DFT results

bare monoclinic WO3(001) slab, recoil ejection of WO from the surface, kick along the outward normal to the group WO as a whole, which has 5 W-O bonds to the surface and whose W lies 1.65 Å below the highest atom, 1.08 nm² cell at 0 K, one trajectory after a recoil of 13.67 eV, the departing fragment being the kicked atoms with any ligands that hung on them, less any that have broken away | r²SCAN molecular dynamics (remark: may be off, as the trajectory didn't conserve energy well) | restoring force on the departing fragment at 15.33 fs: 6.93 eV/Å | restoring force on the departing fragment at 31.24 fs: 8.15 eV/Å | restoring force on the departing fragment at 52.18 fs: 4.91 eV/Å | restoring force on the departing fragment at 80.25 fs: -1.15 eV/Å | restoring force on the departing fragment at 107.25 fs: 2.48 eV/Å | restoring force on the departing fragment at 137.25 fs: 3.08 eV/Å
reconstructed bare m-HfO2 (001), with O swapped for 2 Br at 2.8 nm⁻², recoil ejection of HfBr from the surface, kick along the outward normal to the group HfBr as a whole, which has 3 Hf-O and 1 Hf-Br bonds to the surface and whose Hf lies 2.47 Å below the highest atom, 1.06 nm² cell at 0 K, one trajectory after a recoil of 15.04 eV, the departing fragment being the kicked atoms with any ligands that hung on them, less any that have broken away | r²SCAN molecular dynamics (remark: may be off, as the trajectory didn't conserve energy well) | restoring force on the departing fragment at 190.48 fs: 3.07 eV/Å